compound & symmetry & case & functional & remark & result \\
\hline
AlH3(N(CH3)3) adsorbed on Al/Ni-terminated NiAl(110) precovered with 1.8 (Cp) per nm² & - & 1.64 nm² cell & r2SCAN+rVV10//rev-vdW-DF2 & the same calculation in rev-vdW-DF2 missed its lab check on clean surfaces & adsorption energy ΔE$_{ads}$ (exothermic negative) -2.21 eV \\
the aqueous cleavage of the Si-O bond of Si(OH)3-OB(OH)2 (a cluster model of borosilicate glass) by F⁻ & - & 3 further explicit waters, etchant at 1 mol/L, associative path & LC-ωPBE-D3(BJ)/SMD//B3LYP-D4 & this method missed its lab check & Gibbs free energy barrier at 25 °C (largest rise from the reactants or any preceding minimum) 56.5 kJ mol⁻¹; decadic logarithm of the Eyring–Polanyi rate per bond in s⁻¹ at 25 °C with etchant at 1 mol dm⁻³ 2.9 \\
Pt(111)/w-Al$_{0.67}$Sc$_{0.33}$N(0001)/Pt(111) capacitor in short circuit & - & 8 cation planes thick, ordered alloy with zigzag chains of the rarer cation, fcc Pt strained to fit the film, abrupt single-domain model, with 1/3 N removed and 1/3 O added for each outermost cation at its top interface, polarized toward the top interface & PBEsol with a finer k-mesh on r2SCAN+rVV10 geometries & not checked against measurements; includes any change in the interface's reconstruction & energy change from the stoichiometric interface (relative to N2 and O2 at 0 K, uncorrected) -3.47 eV per N replaced \\
In$_{3}$Ni$_{2}$ & P$\bar{3}$m1 & - & r2SCAN + Boltzmann transport with electron-phonon scattering & this method missed its lab check & phonon-limited electrical resistivity along a at 295 K 6.37 uOhm cm; c-axis phonon-limited resistivity at 295 K 9.38 uOhm cm; resistivity due to phonon scattering at T = 295 K (1/σ$_{avg}$, with σ averaged over directions) 7.14 uOhm cm; λ$_{mfp}$ at 295 K, from ρλ/ρ$_{e}$-ph 20.5 nm \\
I⁻ + IrI3⁺ ion-pair channel of gas-phase IrI4 under electron impact & - & - & PBE0-D3(BJ)//ωB97X-D3(BJ) & not checked against measurements; a ground state's spin is unsure & thermodynamic threshold (T = 0 K) 7.06 eV \\
amorphous indium gallium zinc oxide with an atomic ratio of In:Ga:Zn = 1:3:2 & - & Ga atom (bonded to 4 O; 3.24 Å from the defect) at an O vacancy (charge +2; the missing O was bonded to 1 In, 1 Ga and 1 Zn; nearest metals Zn at 2.4 Å, In at 2.9 Å, Ga at 3.2 Å, Ga at 3.3 Å and Ga at 3.4 Å) & r2SCAN meta-GGA & not checked against measurements; a learned potential made the glass; without the cell's charged background, about 0.2 eV higher per unit of positive charge; with the core hole its sign may differ & initial-state Ga 1s core-level binding energy shift relative to the Ga average in the defect-free film 0.20 eV; initial-state Ga 1s core-level binding energy shift relative to the same atom in the defect-free structure 0.50 eV \\
a-Si$_{3}$N$_{4}$ with 4.3 NH$_{2}$/nm² and 4.3 NH/nm² & - & inhibitor layer of benzotriazole (bound by benzotriazole + NH2* → C6H4N3* + NH3), 1.16 nm² cell, 0.9 molecules per nm² & r2SCAN+rVV10 & one patch of a glass that a learned potential made; the slab has a lower form & slab HOMO energy vs. vacuum -4.61 eV; lowest unoccupied level of the slab relative to vacuum -1.98 eV \\
N interstitial in a TaN(001)/amorphous SiO$_{2}$/TaN(001) stack containing 4.0 additional O per nm² & - & 2.0 Å from the electrode's outer plane at interface 1, 8.0×10¹³ per cm² & DFT (PBEsol) & one site in one model; includes a wider rearrangement of the stack; its own relaxation would lower it; not checked against measurements & formation energy at the metal gate Fermi level, chemical potential from N$_{2}$ molecules -0.25 eV \\
the gas-phase ion-pair formation e⁻ + MoCp2(NH2) → MoCp2⁺ + NH2⁻ + e⁻ & - & - & ωB97M-V//ωB97X-D3(BJ) & not checked against measurements & thermodynamic threshold (T = 0 K) 7.52 eV \\
I substituting for one Rh atom 0.7 Å beneath the stepped Rh(211) surface & - & I relaxes off the site & rev-vdW-DF2 & metastable, as the impurity lies lower away from the site & height of the iodine atom over the uppermost atoms of the pristine surface 1.23 angstrom; off-center displacement of I 1.98 angstrom; closest iodine–rhodium contact distance 2.61 angstrom; partial charge on I from Bader analysis -0.06 e; maximum relaxation distance of any host atom 0.05 angstrom \\
clean InN (10$\bar{1}$0) facet & - & reaction NH3(g) → NH2* + H* (dissociative adsorption; NH2 goes to the In atom and H to the N atom) at two bonded surface atoms (bare In and bare N), 1.61 nm² cell & transition-state theory on HSE06-D3(BJ)//r2SCAN+rVV10 & r2SCAN+rVV10 missed its lab check on barriers & common logarithm of the rate constant in s⁻¹ for the adsorbed reactant to cross the barrier at 400 °C 8.3; common logarithm of the rate constant in s⁻¹ for the adsorbed reactant to cross the barrier at 550 °C 9.2; common logarithm of the rate constant in s⁻¹ for the adsorbed reactant to cross the barrier at 700 °C 9.9 \\
amorphous InGaZnO$_{4}$ with a low mass density of 5.24 g cm⁻³ & - & In atom (bonded to 5 O at 2.07 to 2.18 Å), defect-free, quenched sample 6 & r2SCAN with semicore states & such values missed their lab check, which had only other elements; a learned potential made the glass & C_Q(¹¹⁵In) 303 MHz \\
Ge(100)-(2×1), with one OH and one H on each dimer, and every OH on the same side of the row & - & reaction O-H* + SiH2(NEt2)2 → O-SiH2(NEt2)* + HNEt2 (first ligand exchange), 1.28 nm² cell & r2SCAN+rVV10 & this method missed its lab check on barriers; crowded by its periodic images & transition-state energy relative to the adsorbed state 0.45 eV; relative energy of the transition state (zero = separated reactants) -0.42 eV; activation energy of the reverse reaction starting from the adsorbed products 0.91 eV; overall reaction barrier, maximum energy rise from any state to a subsequent state, including product desorption 0.45 eV \\
VN(001)/P4mm-BaTiO$_{3}$(001)/VN(001) capacitor under short-circuit boundary conditions & - & 17 cation planes thick, ending in BaO, rock-salt VN strained to fit the film, abrupt single-domain model & PBEsol on r2SCAN+rVV10 geometries & the same calculation in r2SCAN+rVV10 missed its lab check; carriers spilled into the film in r2SCAN+rVV10, so barriers and fields reflect a pinned band edge, not the interface; includes any change in the interface's bonding & electron barrier change ΔΦ$_{n}$ upon polarization switching (away from the electrode minus toward it) -0.48 eV \\
vanadium incorporated in place of hafnium in a single 1T-HfSe$_{2}$ layer in vacuum & - & - & r2SCAN+rVV10 & depends on the cell's size; a lower bound, as the guest's own compounds aren't counted; not checked against measurements & formation energy of the neutral defect, Hf-rich, relative to body-centred cubic V 2.59 eV; formation energy of the neutral defect, Se-rich, relative to body-centred cubic V -1.82 eV \\
HfZrO4 & Pc & Y on Hf's site next to interstitial H, polar orthorhombic phase, Hf and Zr in alternate (001) planes, charge -2, C1 symmetry & r2SCAN meta-GGA & - & H–Zr bond length at the defect 1.992 angstrom; net integrated spin magnetization 0 μ_B \\